DFT results

Calculations on FeAlSi (No. 70) with DFT (r2SCAN) yield a ρ_calc of 4.68 g/cm3, an E_hull (compound itself excluded from the hull) of 124 meV/atom, a crystal binding energy relative to isolated atoms of 4.46 eV/atom and a total density of states (TDOS) at EF of 0.40 per eV per atom.
With DFT (r2SCAN), we obtain for MgSO4 (Cmcm) a ρ_calc of 3.02 g/cm3, an E_hull (compound itself excluded from the hull) of -79 meV/atom and a crystal binding energy relative to isolated atoms of 4.79 eV/atom. As measured, it has a density of 2.93 g/cm³. As measured, MgSO4 (phase not stated) has a cohesive energy of 2708.1 kJ/mol, or 4.6779 eV per atom (enthalpy of atomisation at 298 K).